Calculated properties

We ran DFT (PBEsol) on ZrMoN in P4/nmm and found that its formation energy per atom is -1.3 eV per atom.
We ran PET-OMat-S (machine-learned potential) on NaAgGe2H6 in Pm and found that its formation energy per atom is 0.1 eV per atom.
We ran DFT-LDA on MgIn$_2$Se$_4$ in I$\bar{4}$2m and found that its formation energy per atom is -0.7 eV per atom.
When CaSnSeTe in Pmm2 is calculated with HSE06 hybrid DFT, the formation energy per atom is -1.1 eV per atom.
We ran r2SCAN meta-GGA on Mg$_2$HfTiN$_4$ in P2/m and found that its formation energy per atom is -1.7 eV per atom.
When Nb3Ir in Pm-3n is calculated with SCAN+rVV10, the formation energy per atom is -0.6 eV per atom.
When MgTlInCl$_4$ in Cm is calculated with DFT (PBEsol), the formation energy per atom is -1.3 eV per atom.
We ran r²SCAN+D3(BJ) on In2GaAlSb4 in Cm (remark: doubtful: it includes the strain energy of another functional's geometry) and found that its formation energy per atom is -0.2 eV per atom.
We ran HSE06 hybrid DFT on Pd$_9$CdIn$_2$ in P$\bar{3}$m1 and found that its formation energy per atom is -0.5 eV per atom.
When Sc$_2$SnSe in R$\bar{3}$m is calculated with DFT-LDA, the formation energy per atom is -1.2 eV per atom.
We ran PET-MAD-S 1.6 (machine-learned potential) on Ta2SiGe3 in P3m1 (remark: doubtful: it relaxed to a cell whose proportions differ from the given one's by over 8%) and found that its formation energy per atom is 0.7 eV per atom.
We ran r²SCAN+rVV10 on Rb$_4$HIBr$_2$ in P2/m and found that its formation energy per atom is -1.6 eV per atom.
We ran HSE06 hybrid DFT on CuAgIn$_2$S$_2$Se$_2$ in P1 and found that its formation energy per atom is -0.6 eV per atom.
When In$_2$GaAl$_3$P$_6$ in P31m is calculated with PET-OMat-S+D3(BJ) (machine-learned potential), the formation energy per atom is -0.4 eV per atom.
We ran DFT (PBEsol) on TaIrAl in Imma and found that its formation energy per atom is -0.6 eV per atom.
When ScInN2 in Pmn21 is calculated with DFT (PBEsol), the formation energy per atom is -0.8 eV per atom.
When CdZnSSe in R3m is calculated with mBEEF (remark: doubtful: it includes the strain energy of another functional's geometry), the formation energy per atom is -0.7 eV per atom.
When Ti$_8$CuAgZn$_2$ in I4/mmm is calculated with vdW-DF-cx (remark: doubtful: it includes the strain energy of another functional's geometry), the formation energy per atom is -0.1 eV per atom.
When CuSi in Pm-3m is calculated with r2SCAN meta-GGA, the formation energy per atom is 0.4 eV per atom.
We ran GAM on Ba$_2$Ca$_2$SiGeTe$_8$ in Pm and found that its formation energy per atom is -0.8 eV per atom.
When Ti2VAu in P42/mmc is calculated with OFR2, the formation energy per atom is -0.3 eV per atom.
When Rb$_2$ZnSiTe$_4$ in I$\bar{4}$2m is calculated with HSE06 hybrid DFT, the formation energy per atom is -0.7 eV per atom.
We ran revTPSS on Ta2Ti3Ir in R-3m (remark: doubtful: it includes the strain energy of another functional's geometry) and found that its formation energy per atom is -0.3 eV per atom.
We ran DFT (PBEsol) on MgCdSSe in Pmm2 and found that its formation energy per atom is -0.9 eV per atom.
When NiGaAs in P4/nmm is calculated with HSE06 hybrid DFT, the formation energy per atom is -0.2 eV per atom.
When LiLaSn2O6 in R3 is calculated with DFT (PBEsol), the formation energy per atom is -2.2 eV per atom.
When CsNaIn2Si2 in P4mm is calculated with DFT (PBEsol), the formation energy per atom is 0.0 eV per atom.
We ran r²SCAN+D3(BJ)-ATM on CsCu4P3 in R-3m and found that its formation energy per atom is -0.2 eV per atom.
When Sn2Ge2SSe3 in Pm is calculated with rVV10, the formation energy per atom is -0.4 eV per atom.
When Pb$_2$HfSnO$_6$ in Imm2 is calculated with MACE-MPA-0 (machine-learned potential), the formation energy per atom is -2.1 eV per atom.
When LuYTa$_2$O$_8$ in P2 is calculated with DFT (PBEsol), the formation energy per atom is -3.3 eV per atom.
We ran DFT-LDA on Fe$_4$PdPt$_3$ in I4/mmm (remark: doubtful: it includes the strain energy of another functional's geometry) and found that its formation energy per atom is -0.1 eV per atom.